DFT results

With r²SCAN+rVV10, we obtain for the reaction Si-O + H2O → Si-OH + H-O of one molecule with one Si-O bond in porous carbon-doped oxide (SiCOH) with a methyl-to-silicon ratio of 2:3 (Si27C18O45H54 supercell) (one representative site, d(Si–O) = 1.62 Å, ∠Si–O–Si = 141°, attacked Si bound to 3 O + 1 C, leaving O to 2 Si) (remark: not checked against measurements; the glass is a bond-switching model) an energy of the molecule beside the bond before it reacts (relative to the free gas and the empty glass) of -0.38 eV.
Calculations on the reaction Si-CH3 + H2 → Si-H + CH4 of one molecule with one Si-CH3 bond in hydrogenated amorphous silicon carbonitride (SiCN:H) with 39% H (modelled as Si36N22C28H54) (at one 1.86 Å bond picked for a low transition state, with the attacked Si bonded to 3 N and 1 C, and the leaving C to 3 H and 1 Si at angles of 109°, 112° and 113° to the bond) with PBE0-D3(BJ) on r²SCAN+rVV10 geometries (remark: not checked against measurements; the glass is a bond-switching model) yield an energy of the molecule beside the bond before it reacts (relative to the free gas and the empty glass) of -0.12 eV.
Calculations on the reaction Si-N + HCl → Si-Cl + H-N of one molecule with one Si-N bond in a-SiOCN (11 at.% H, Si40O40N18C10H14 supercell) (cleavage of one 1.69 Å bond selected for a low-lying TS, attacked Si coordinated to 2 O and 2 N, departing N to 1 H and 2 Si at 117° and 135° relative to the cleaved bond) with PBE0-D3(BJ) on r²SCAN+rVV10 geometries (remark: not checked against measurements; the glass is a bond-switching model) yield an energy of the molecule beside the bond before it reacts (relative to the free gas and the empty glass) of -0.57 eV.